With r²SCAN+rVV10, we obtain for one adsorbed Cu atom at a step along the close-packed direction of Cu(100) with an alternating Cu–Mg edge (remark: the adatom is metastable, as it's lower once it enters or rearranges the surface; the added element's arrangement is assumed) a first-neighbor distance to Cu at the foot of the step of 2.37 Å, a Bader charge at the foot of the step of -0.09 e and a size of the Hirshfeld local spin moment at the step foot of 0.00 Bohr magnetons.